| Crystal | System | Method | Remark | Isotropic ²⁹Si hyperfine coupling a [MHz] | Axial ²⁹Si hyperfine coupling b (A∥ = a + 2b) [MHz] |
|---|---|---|---|---|---|
| silicon (Si) | Cr on a lattice site (CrSi), charge 0, spin 1, about Td symmetry, nucleus: Si with 3 Si at 2.35 Å and 1 Cr at 2.44 Å, 2.44 Å from the atom with the most spin, mean of 4 alike | PBEsol on HSE06 geometries | may be spin-contaminated; the isotropic part lacks core polarization | 52.7 | 5.60 |